r²SCAN run on Ga2Au2Ba (space group I4/mmm), +1.5% uniaxial strain along [001] finished: lowest optical phonon frequency at Γ (imaginary shown as negative) = 56.07 cm⁻¹
GAM run on TlLi2AsO4 (space group I-42m) finished: lowest optical phonon frequency at Γ (imaginary shown as negative) = 72.73 cm⁻¹, average electronic part of the relative permittivity = 3.718, isotropically averaged refractive index n(λ → ∞) = 1.928, Δn (n_e − n_o) = -0.025
HSE06 run on wurtzite cadmium telluride (space group P63mc), +3% shear strain between [11-20] and [1-100] finished: lowest optical phonon frequency at Γ (imaginary shown as negative) = 30.04 cm⁻¹
PET-OMAD-S (machine-learned potential) run on TiRuW2N4 (space group Amm2) finished: lowest optical phonon frequency at Γ (imaginary shown as negative) = -46.40 cm⁻¹
HSE06 run on Cu2ScLaO2Te2 (space group P4mm) finished: lowest optical phonon frequency at Γ (imaginary shown as negative) = 37.01 cm⁻¹
MACE-MPA-0 (machine-learned potential) run on Hf4RhZn (space group P4/mmm), +3% biaxial strain in the (001) plane, other dimensions held finished: lowest optical phonon frequency at Γ (imaginary shown as negative) = 54.12 cm⁻¹
PET-OMat-S+D3(BJ) (machine-learned potential) run on antimony(III) oxide (Sb2O3) (space group P31c) finished: lowest optical phonon frequency at Γ (imaginary shown as negative) = -47.03 cm⁻¹
r²SCAN run on Na2MgZrS4 (space group P2/m), on the lattice of Na2MgZrSe4 finished: lowest optical phonon frequency at Γ (imaginary shown as negative) = 40.76 cm⁻¹, average electronic part of the relative permittivity = 5.161, isotropically averaged refractive index n(λ → ∞) = 2.272
PBEsol run on nickel nitride (Ni3N) (space group P-6m2) finished: lowest optical phonon frequency at Γ (imaginary shown as negative) = 107.7 cm⁻¹
PBEsol run on ScLuLa6O2 (space group Fm-3m) finished: lowest optical phonon frequency at Γ (imaginary shown as negative) = 47.87 cm⁻¹
PBEsol run on LaYIrPd (space group F-43m) finished: lowest optical phonon frequency at Γ (imaginary shown as negative) = 56.09 cm⁻¹, electron-phonon coupling strength λ = 0.596, electron mean free path at 300 K = 5.378 nm
PBEsol run on PdO2F (space group C2221) finished: lowest optical phonon frequency at Γ (imaginary shown as negative) = 117.5 cm⁻¹